CaSrZr2O6 in Amm2 by r2SCAN meta-GGA (remark: doubtful: it includes the strain energy of another functional's geometry) => energy of formation -3.54 eV per atom
zinc-blende CdTe in F-43m, -4.5% uniaxial strain along [111] by DFT (PBEsol) => calculated smallest direct gap 0.422 eV [experiment: unstrained CdTe (β, F-43m): band gap 1.44 eV (300 K)]
calcium hafnium sulfide in #156 by WC => mean electron mass 0.85 electron masses
Zr3CN2 in #12, C2/m order with 50% unlike pairs by r2SCAN meta-GGA => energy of formation -1.73 eV per atom
AgAuSn in I4mm by MACE-MPA-0 (machine-learned potential) => volume 20.6 Å³ per atom
Ba2CrMnO6 in P-3m1 by PW91 (remark: doubtful: it includes the strain energy of another functional's geometry) => energy of formation -2.36 eV per atom
ZrMoO5 in #6, -1% biaxial strain in the (010) plane by PBE0@PBE => calculated band gap 2.86 eV
ordered K0.4Na0.6Br in #139 by PET-MAD-S 1.6 (machine-learned potential) => bulk modulus 19 GPa
SrZnSe2 in #156, at 0.5 GPa by HSE06@PBE => calculated band gap 1.79 eV
AgBiPCl in #31 by DFT (PBEsol) => bulk modulus 43 GPa
KNbS3 in #160 by SevenNet-l3i5+D3(BJ) (machine-learned potential) => lowest optical phonon at the zone centre (negative if imaginary) 54.71 cm⁻¹
Ca2TiSnO6 in #123 by HSE06 hybrid DFT => calculated band gap 3.45 eV
ZrGeSi2O8 in P2/m, -2% biaxial strain in the (100) plane by PET-OMat-S (machine-learned potential) => volume 9.5 Å³ per atom
C54 titanium digermanide, +1.5% shear strain between [001] and [010] by PET-OMAD-S (machine-learned potential) => energy relative to the unstrained cell 0.669 meV/atom, shear stress 0.962 GPa
TiMoSi4 in F222, -2% uniaxial strain along [100] by DFT (PBEsol) => volume 13.3 Å³ per atom
Y2ScInN4 in Cm by r2SCAN meta-GGA => volume 13.4 Å³ per atom